Computed values

Hf4BiAs2P (space group P-6m2) was studied in r²SCAN, where its elastic constant (C11) equals 186 GPa, its elastic constant (C12) equals 86.2 GPa, its elastic constant (C13) equals 99.3 GPa, its elastic constant (C33) equals 207 GPa and its elastic constant (C44) equals 112 GPa.
Within r²SCAN, intermetallic Sr2MnPt2 (space group Immm) is found to have an elastic constant (C44) of 26.4 GPa, an elastic constant (C55) of 27.9 GPa and an elastic constant (C66) of 41.5 GPa.